Simulation summary

- CaC$_{2}$ (No. 139): r2SCAN meta-GGA ΔE$_{f}$ -0.2 eV atom⁻¹; vs lab value: formation enthalpy = -59.8 kJ/mol, or -0.207 eV/atom (C11, 298 K)
- MnTe (P63/mmc), (11-20) surface, 6.3 Å film: GGA-PBE (remark: not the ground state) work function 4.5 eV; vs lab value: MnTe (P63/mmc): work function = 5.14 eV (film, UPS)